DFT results

We ran r2SCAN on AcScSeO6 [P312] (on the lattice of AcScTeO6) and found that its mean distance to the nearest neighbour is 1.951 Å and its mean distance from the Se site to its 6 nearest neighbours is 1.832 Å. We ran MS1 on SrRb2Se2O8 [R-3m, #166] and found that its electron effective mass is 0.54 m_e. When CsRbK2I4 [P2/m] (at 1 GPa) is calculated with r2SCAN, the volume is 46.0 Å³/atom. When HgSrSi [P63/mmc, #194] (+2.4% uniaxial strain along [0001], other dimensions held) is calculated with PBEsol, the lowest optical phonon at the zone centre (negative if imaginary) is 45.42 cm⁻¹. When AuCaAs [P-6m2, #187] (+4.5% uniaxial strain along [1-100]) is calculated with r2SCAN, the mean transverse strain is -1.388 %. We ran B1WC on Au3Rb2CsBr6 [C2/m, #12] (on the lattice of CsK2Au3Br6) and found that its calculated smallest direct gap is 4.591 eV. We ran r2SCAN on ZrO2 [Pca21] (+3.6% shear strain between [001] and [010]) and found that its energy relative to the unstrained cell is 3.961 meV/atom and its shear stress is 3.083 GPa. We ran r2SCAN on AlAgPdHf [F-43m, #216] (on the lattice of HfPdAgIn) and found that its calculated band gap is 0.00 eV. When Ag3Rb2FrP2 [R-3m, #166] is calculated with r2SCAN, the lowest optical phonon at the zone centre (negative if imaginary) is 42.95 cm⁻¹. When Ga6Ni2Zr3Hf [R3m, #160] is calculated with r2SCAN, the calculated band gap is 0.00 eV. We ran LDA on fluorite CaF2 (-2.25% uniaxial strain along [111]) and found that its energy relative to the unstrained cell is 2.213 meV/atom and its uniaxial stress, positive in tension is -2.433 GPa. When Al2InP2As [I-4m2, #119] is calculated with PBEsol (remark: doubtful), the electron effective mass is 0.33 m_e. We ran PBEsol+SOC on Fe4MgCaO6 [C2/m, #12] (remark: doubtful: the cell and its end members may not have kept one structure) and found that its energy of mixing from MgFe2O3 and CaFe2O3 in the Immm structure is 5.072 meV/atom. We ran r2SCAN on Pd3TaTi4 [P4/mmm, #123] and found that its density is 8.977 g/cm³, its mean distance to the nearest neighbour is 2.781 Å, its lattice constant a is 2.885 Å, its lattice constant c is 15.37 Å and its mean distance from the Ta site to its 12 nearest neighbours is 2.899 Å. When ZnSiAs2 [R3m, #160] (-1% biaxial strain in the (11-20) plane) is calculated with PBEsol, the calculated band gap is 0.00 eV. Experiment gives unstrained ZnSiAs2 (chalcopyrite, I-42d) a band gap of 1.74 eV (300 K). When Sr2HgAs2 [Cmc21] is calculated with SG4, the volume is 27.9 Å³/atom. When YP5 [P21/m, #11] (+1.6% uniaxial strain along [010]) is calculated with HSE06 (remark: without LO-TO splitting), the highest zone-center phonon is 516 cm-1. When ordered Sr0.75Ca0.25Br2 [I4/mmm, #139] (+3% uniaxial strain along [001], other dimensions held) is calculated with evGW0@PBEsol, the calculated band gap is 5.87 eV. We ran PBEsol on AuLaSe2 [C2/m, #12] (remark: doubtful) and found that its static dielectric constant is 17.4. When InAl4Sb3As2 [I-4m2] is calculated with PET-OMAD-S (machine-learned potential), the bulk modulus is 54 GPa. We ran r2SCAN on Co2NiAl3 [P4/mmm] and found that its density of states within about 0.4 eV of the Fermi level is 0.512 states/eV per atom. We ran r2SCAN on CaGeF6 [Fm-3m, #225] (remark: without LO-TO splitting) and found that its highest zone-center phonon is 675 cm-1. We ran vdW-DF2 on CdMgGe2As4 [I-4, #82] (remark: without LO-TO splitting) and found that its highest zone-center phonon is 260 cm-1. We ran HISS on CdGeP2 chalcopyrite and found that its calculated band gap is 2.25 eV. Experimentally, it has a band gap of 1.8 eV (0 K). When MoVSi3Ge [Cm, #8] is calculated with PET-MAD-S 1.6 (machine-learned potential), the lowest optical phonon at the zone centre (negative if imaginary) is 183.8 cm⁻¹. When ZnAg2SiO4 [Pc, #7] (-1.5% biaxial strain in the (001) plane) is calculated with HSE06, the calculated band gap is 2.22 eV. We ran r²SCAN+D3(BJ) on Ga5AlN3P3 [Cm, #8] and found that its volume is 15.4 Å³/atom. When Mo8W2NbTa [P-1, #2] (+1.2% biaxial strain in the (100) plane) is calculated with PBEsol, the lowest optical phonon at the zone centre (negative if imaginary) is 121.9 cm⁻¹. We ran B1WC on YRbTe2 [R3m, #160] and found that its calculated band gap is 2.25 eV. When OsMn2Si [Pmmm, #47] (+1.2% biaxial strain in the (100) plane) is calculated with PBEsol (remark: doubtful), the volume is 12.1 Å³/atom. We ran rev-vdW-DF2 on Al2InPdBa [I4mm, #107] and found that its density of states within about 0.2 eV of the Fermi level is 0.529 states/eV per atom. When Ga6Se5S [P3m1] (+2.4% uniaxial strain along [1-100], other dimensions held) is calculated with PET-OMAD-S+D3(BJ) (machine-learned potential), the lowest optical phonon at the zone centre (negative if imaginary) is 19.70 cm⁻¹.